Calculated properties

crystal & space group & functional & result \\
\hline
InSn$_{7}$ & P-43m & PBEsol & direction-averaged CLTE (PBEsol, full QHA, T = 300 K) 5.5 ppm/°C; PBEsol percentage of the other modes' thermal expansion cancelled at 300 K by phonons that stiffen on expansion 47 % \\
SrCdSbH & P4/nmm & r²SCAN & formation enthalpy -0.66 eV per atom \\
Tl$_{3}$PO$_{4}$ & P6$_{3}$ & r2SCAN+rVV10 & volume 18.6 Å3/atom \\
Cs$_{4}$BaI$_{6}$ & I4/mmm & r²SCAN & crystal density 4.45 g cm⁻³; energy relative to competing phases 58 meV/atom; cohesive energy (E$_{coh}$) 2.93 eV per atom \\
ordered Rb₀.₂₅K₀.₇₅Br & Pm3̄m & r2SCAN+rVV10 & formation enthalpy -1.97 eV per atom \\
CsPaF$_{6}$ & R-3 & r2SCAN+rVV10 & pressure dependence of the mean index of refraction d⟨n⟩/dP 25.12 10⁻³ per GPa; maximum acousto-optic figure of merit M$_{2}$ for longitudinal waves 24.84 10⁻¹⁵ s³/kg; maximum Brillouin figure of merit n⁷p²/(ρv) 147 10⁻⁹ m² s/kg \\
SnGeO$_{3}$ & R-3 & r2SCAN, with polar phonons by Feynman's polaron & Fröhlich polaron mass for electrons 1.425 m_e; hole large-polaron effective mass 0.757 m_e \\
KCdPS$_{4}$ & I-4 & r2SCAN+rVV10 & average electron effective mass 0.67 m_e \\